Simulation summary

formula, space group, system, method, remark, result
Si–N bond-breaking reaction between HF2⁻ and Si(OH)2-NH in the Si3N4 model ring Si(OH)2NH(SiH2NH) under aqueous conditions, -, "3 extra explicit H2O, [etchant] = 1 M, associative pathway", ωB97M-V/SMD//B3LYP-D4, this method missed its lab check, complexation free energy at 25 °C (reactant complex minus separated reactants) 20.9 kJ mol⁻¹; ΔG of TS1 for Si-F bond formation at 25 °C with respect to the separate reactants 39.2 kJ mol⁻¹; Gibbs free energy of the intermediate (adduct) relative to the separated reactants at 25 °C -69.5 kJ mol⁻¹; Gibbs free energy of TS2 (Si–N bond cleavage) relative to the separated reactants at 25 °C -53.8 kJ mol⁻¹; Gibbs free energy change from the separated reactants to the product complex at 25 °C -109.2 kJ mol⁻¹
amorphous Al2SiO5, -, "reaction Si-O + H2O → Si-OH + H-O of one molecule with one Si-O bond, at one 1.61 Å bond picked for a low transition state, with the attacked Si bonded to 4 O, and the leaving O to 1 Si and 1 Al at an angle of 122° to the bond, before the molecule comes", r2SCAN+rVV10, a learned potential made the glass, QTAIM charge of the attacked Si center 3.24 e; net atomic charge of the leaving O from Bader analysis -1.62 e
amorphous SiO2 with 4.1 F per nm², -, "RuO4 adsorbed, 1.45 nm² cell", ωB97M-V//r2SCAN+rVV10, not checked against measurements; one patch of a glass that a learned potential made; the slab has a lower form, energy change on adsorption of the intact molecule (negative if bound) -0.50 eV
porous methylated silica glass (SiCOH) containing two CH3 groups per three Si (modeled by Si27C18O45H54), -, "one N2 molecule, single-cell bottleneck, center-to-nearest-atom distance 2.87 Å in the pristine glass, closest approach 2.90 Å between N and H", r2SCAN+rVV10, "not checked against measurements; the glass is a bond-switching model; a lower path may be missing; the top is approximate, as no saddle converged", "permeation barrier (highest point on the lowest-barrier path through the glass, relative to the free gas) -0.12 eV; diffusion activation energy ED (maximum along the most favourable pathway through the glass, measured from the most stable site) 0.06 eV; ZPE-corrected minus uncorrected permeation barrier 0.01 eV"
La3Ni3Zn, Cmcm, "r2SCAN structure, axes a < b < c", PBEsol + Boltzmann transport with a constant relaxation time, the same calculation in r2SCAN missed its lab check on Hall coefficients for a constant mean free path; a component's sign depends on the scattering that is assumed, "ordinary low-field Hall coefficient RH for B ∥ a at 295 K (negative for electrons) -2.98 ×10⁻¹⁰ m³/C; weak-field ordinary Hall coefficient at 295 K with the magnetic field along the b axis -0.845 ×10⁻¹⁰ m³/C; normal Hall coefficient at 295 K in a weak magnetic field parallel to c (negative for n-type conduction) -3.07 ×10⁻¹⁰ m³/C; ordinary Hall coefficient R0 in the weak-field limit at 295 K, averaged over directions (negative for electron-like carriers) -2.30 ×10⁻¹⁰ m³/C"
amorphous oxide of Ga and Zn in the atomic ratio 5:1, -, "Ga atom (with a share of the trapped electrons; neighbours O at 1.90, 1.92 and 1.99 Å; nearest metal Ga at 2.48 Å; 3.2 Å from the defect) at interstitial H (charge -1; as a hydroxyl; nearest metals Ga at 2.6 Å, Zn at 2.7 Å, Ga at 3.1 Å, Ga at 3.2 Å and Ga at 3.3 Å)", LAK ΔSCF on r2SCAN geometries, "not checked against measurements; a learned potential made the glass; metals trap two of the electrons, and in HSE06 such forms are almost never as stable as charge +1; includes a lasting rearrangement of the glass; without the cell's charged background, about 0.2 eV higher per unit of positive charge", XPS chemical shift ΔEb of the Ga 2p level relative to its mean in the defect-free film -0.28 eV
gaseous TiF2Cl⁻, -, "triplet, anion of: chlorodifluorotitanium", ωB97X-D3(BJ), a ground state's spin is unsure, center-to-ligand Ti-F separation 1.871 angstrom; Ti–Cl distance 2.389 angstrom; Cl-Ti-F bond angle 115 deg; θ(F–Ti–F) 129 deg
amorphous oxide of In and Ga in the atomic ratio 1:1, -, "O atom (bonded to 2 In and 2 Ga; 3.45 Å from the defect) at an O vacancy holding two H (charge +2; as one H on metal and a hydroxyl; the missing O was bonded to 1 In and 2 Ga; nearest metals Ga at 1.6 Å, In at 2.1 Å, Ga at 2.7 Å, Ga at 3.0 Å and In at 3.2 Å)", r2SCAN meta-GGA, "not checked against measurements; a learned potential made the glass; without the cell's charged background, about 0.2 eV higher per unit of positive charge; with the core hole its sign may differ", "O 1s binding energy shift in the initial-state approximation, relative to the O mean in the pristine film -0.05 eV; initial-state O 1s core-level binding energy shift relative to the same atom in the defect-free structure -0.18 eV"
freestanding GaN thin film with (10-10) orientation and 6 cation layers derived from the wurtzite structure (P63mc), -, no adsorbates, r2SCAN+rVV10, not checked against measurements, surface energy (mean of both faces) 2.10 J/m²; excess energy over wurtzite bulk (P63mc) 360.2 meV per cation; absolute vacuum-level difference between the two surfaces 0.00 eV
the reaction cyclo[C(CH3)CH2CH2CH2CH]* → cyclo[C(CH3)CH2CH2CHCH]* + H* on Pt(111), -, -, harmonic transition-state theory on rev-vdW-DF2, this method missed its lab check on barriers, log₁₀ of the forward rate constant kf (s⁻¹) at 200 °C 7.2; log₁₀ of the forward rate constant kf (s⁻¹) at 300 °C 8.3; log₁₀ of the forward rate constant kf (s⁻¹) at 400 °C 9.0; base-10 logarithm of the per-site reverse rate constant in s⁻¹ at 300 °C and unit coverages 4.7; log10 of the reactive sticking coefficient at 300 °C 0.0
In at the coincidence interface of Cu(111) with Si-terminated 3C-SiC(111), -, "substituting on the most compressed Cu site, one solute atom per 0.72 nm², matched at 13:9 surface cells, rotated by 13.9°, SiC strained by -1.4% and -1.4%", r2SCAN meta-GGA, "not checked against measurements; an idealized interface, with no sites tried inside the SiC", "dopant or impurity segregation energy, bulk Cu substitutional site as zero (negative if trapped) 0.02 eV"
polar o-HfO2 with 6.25% of the cations replaced by Mg and 3.12% of the O sites left vacant as compensation, -, "fully relaxed, one Hf30Mg2O62 special quasirandom structure (SQS), single-domain, x_1 along the long axis and x_3 along P, with P referenced to fluorite", r2SCAN+rVV10, -, piezoelectric tensor component e33 at fixed internal coordinates 0.53 C m⁻²; e33 (internal-strain contribution) -1.38 C m⁻²; C33 (clamped-ion) 451 GPa
gas-phase dissociation GaMe2(NC4H8) → GaMe(NC4H8) + CH3, -, ligand: pyrrolidino, B2GP-PLYP-D3(BJ)//ωB97X-D3(BJ), not checked against measurements, bond cleavage energy at 0 K 3.23 eV
amorphous InGaZnO_x (In/Ga/Zn molar ratio 2/1/1), -, "99 O atoms, sample 7, generated by quenching, no defect introduced", r2SCAN with semicore states, such values missed their lab check; a learned potential made the glass, average absolute nuclear quadrupole coupling constant C_Q of ¹⁷O across all sites 3.77 MHz; mean oxygen-17 quadrupolar coupling magnitude C_Q for the 54 atoms with 3 metal nearest neighbours 4.74 MHz; mean oxygen-17 quadrupolar coupling magnitude C_Q for the 45 atoms with 4 metal nearest neighbours 2.61 MHz
a 6-atom Pd cluster on Mo(110), -, unreacted with the surface, r2SCAN+rVV10, this method missed its lab check, energy of the heaped or upright form less the flat-lying form 1.74 eV
"Al2O3(0001) (α phase, clean surface)", -, "I atom (bonded to Al of the surface) of reacted SiI4 (split into I3Si (on Al and O) and I (on Al)), surface concentration Γ = 0.73 nm⁻²", r2SCAN ΔSCF on r2SCAN+rVV10 geometries, not checked against measurements; other products may be lower, I 3d5/2 core-level shift (CLS) from the line of I bound to Si in gas-phase SiI4 -1.70 eV; ΔBE_initial(I 3d5/2) vs. I bonded to Si in SiI4(g) -1.25 eV; final-state contribution to the I 3d5/2 core-level shift relative to I bonded to Si in gas-phase SiI4 -0.45 eV
H_i near the SiO2/Si-strained Si0.75Ge0.25(001) interface, -, "6.8 Å into Si0.75Ge0.25 from interface 2, bonded to 1 Ge + 1 Si at charge +1 and to 1 Si at charge -1", HISS, one site in one model; a metastable level in HSE06; the same calculation in HSE06 missed its lab check, energy of the +1/0 transition level relative to the valence-band edge of Si0.75Ge0.25 0.90 eV
an isolated pair of neutral Be and Br atoms, -, "lowest electronic state found, relative to the separate atoms", scalar-relativistic PBE0, not checked against measurements, interatomic potential energy U(r) at r = 0.1 Å 9749.8 eV; interatomic potential energy U(r) at r = 0.125 Å 6755.6 eV; interatomic potential energy U(r) at r = 0.15 Å 4883.1 eV; interatomic potential energy U(r) at r = 0.2 Å 2788.9 eV; interatomic potential energy U(r) at r = 0.25 Å 1755.7 eV; interatomic potential energy U(r) at r = 0.3 Å 1194.8 eV
amorphous form of InGaZnO4, -, "O atom (bonded to 1 In, 1 Ga and 2 Zn; 3.36 Å from the defect) at interstitial H (charge -1; as a hydroxyl; nearest metals Zn at 2.2 Å, Zn at 2.3 Å, Ga at 2.4 Å, In at 2.7 Å and In at 3.0 Å)", HSE06 on r2SCAN geometries, "such values missed their lab check; a learned potential made the glass; it may ionize in a larger cell; metals trap two of the electrons, and in HSE06 such forms are almost never as stable as charge +1; includes a lasting rearrangement of the glass; the sign means little, as η is near 1", ¹⁷O quadrupole coupling constant (C_Q) -2.40 MHz
"thermal ALD of Rh on Rh(111) from Rh(Me-amd)(CO)2, then SiH4", -, "doses: 10 Pa for 2 s then 100 Pa for 10 s, with 5 s purges, Me-amd: N,N'-dimethylacetamidinate", a mean-field microkinetic model on r2SCAN+rVV10//rev-vdW-DF2 (worse than guessing on published processes), "this model missed its lab check; the model has no sink for the precursor's carbon, so any that stays limits growth; the slab's lower magnetic state isn't used; no growth of Rh, with solid Rh3Si4 favoured; that may be false, as this functional puts deposition too far uphill; not yet steady", net number of Rh atoms deposited per unit area per cycle at 100 °C 0.0068 atoms/nm²
"Si0.5Ge0.5(100) with Si–OH and Ge–H on every dimer, alternating sides along the dimer row", -, "Mo atom (in Cl2HMoO2; bonded to 2 O, H and 2 Cl, and to Ge of the surface) of reacted MoO2Cl2 (split into Cl2MoO (on Ge and H) and O (on Ge and Si)), surface concentration Γ = 0.82 nm⁻²", r2SCAN ΔSCF on r2SCAN+rVV10 geometries, "not checked against measurements; one random arrangement of the alloy; other products may be lower; less sure, as electrons probably drifted into a level that the hole pulls down; less sure for a transition metal in a compound", "Mo 3d5/2 binding energy shift with respect to Mo bound to 2 O and 2 Cl atoms in gaseous MoO2Cl2 -5.08 eV; Mo 3d5/2 XPS shift, final-state part (ref. Mo bonded to 2 O and 2 Cl in MoO2Cl2 gas) -2.72 eV"
Cl_O in amorphous In-Zn oxide (In:Zn = 1:5), -, "O site with original O–Zn bond lengths of 1.96, 1.99, 2.01 and 2.09 Å, EF at the CBM, referenced to ½Cl2 and ½O2", HISS, a learned potential made the glass; not checked against measurements; one site in one model, "defect formation energy, q = +1 1.87 eV"
gas-phase reaction Hf(MeCp)2(CH3)2 + SiH3NHSiH3 → Hf(N(SiH3)2)(MeCp)2(CH3) + CH4, -, second reactant: a molecular model of an imide bridge; surface modeled: silicon nitride, PW6B95-D3(BJ)//ωB97X-D3(BJ), not checked against measurements, 298 K reaction enthalpy -142.7 kJ mol⁻¹
"P–In pair (neutral atoms, isolated)", -, "positive sign corresponds to δ+ on In, lowest electronic state obtained", scalar-relativistic r2SCAN, -, electric dipole moment μ(r = 2 Å) 1.82 D; electric dipole moment μ(r = 2.2 Å) 2.29 D
"tantalum- and nitrogen-doped Hf0.5Zr0.5O2 in the nonpolar Pbcn o-phase (6.25% of cation sites and 3.12% of anion sites, respectively)", -, "0 GPa, Hf15Zr15Ta2O62N2 quasirandom supercell, single configuration", r2SCAN meta-GGA, not checked against measurements, shortest pseudocubic lattice parameter 4.937 angstrom; intermediate pseudocubic lattice parameter 5.217 angstrom; longest pseudocubic lattice parameter 5.731 angstrom
gaseous VCl2, -, -, ωB97M-V//PBE0-D3(BJ), -, electronic ground-state spin multiplicity 4
gaseous Zn(NHMe)⁺, -, "singlet, cation of: (methylamido)zinc", ωB97M-V//ωB97X-D3(BJ), a ground state's spin is unsure; the ion is at best metastable, singlet-to-triplet electronic energy change 0.09 eV
reaction RhF6(g) + Al(CH3)3(g) + 3 H2(g) → RhAl(s) + 3 CH3(g) + 6 HF(g), -, -, ωB97M-V with measured sublimation enthalpies and rev-vdW-DF2's formation energy of the solid, this method missed its lab check, ΔHr at 298 K -7.36 eV
gaseous SiF3(NEtMe), -, name: (ethylmethylamino)trifluorosilane, ωB97X-D3(BJ), -, Si Hirshfeld charge 0.59 e; Hirshfeld charge per F atom -0.19 e; Hirshfeld charge on the NEtMe ligand -0.02 e
vapor-phase ligand metathesis of Al(CH3)2Cl with AlH(CH3)2 giving AlH(CH3)Cl and Al(CH3)3, -, -, ωB97X-D3(BJ), -, "ΔSr(T = 298 K, P = 1 bar) -5.6 J/(mol K); zero-point energy correction to the reaction enthalpy -0.2 kJ mol⁻¹"
transition state of the gas-phase protolysis Si(CH3)3(N(CH3)2) + HI → SiI(CH3)3 + HN(CH3)2, -, "singlet channel, step 2 out of 2", ωB97X-D3(BJ), -, r(Si–N) of the scissile bond 2.09 angstrom; silicon-nitrogen bond order from Mayer analysis for the bond that the reaction breaks 0.58; r(H–I) of the scissile bond 2.47 angstrom; hydrogen-iodine bond order from Mayer analysis for the bond that the reaction breaks 0.09; d(Si–I) for the bond formed by the reaction 2.78 angstrom; Si-I Mayer bond order (bond formed by the reaction) 0.68
monoclinic hafnium dioxide, P2_1/c, "vacant hafnium site (Va_Hf), charge +1, spin 1/2, about C1 symmetry, nucleus: O with 3 Hf at 2.04 to 2.10 Å, 2.82 Å from the atom with the most spin", HSE06 hybrid DFT, "a lower, rearranged state exists; the state is in doubt", ¹⁷O HFC principal value Aii (lowest in magnitude) -1.83 MHz; principal component of A(¹⁷O) with the second-largest magnitude -1.99 MHz; oxygen-17 hyperfine interaction tensor eigenvalue farthest from zero -9.08 MHz; core contribution to the ¹⁷O Fermi contact term 1.67 MHz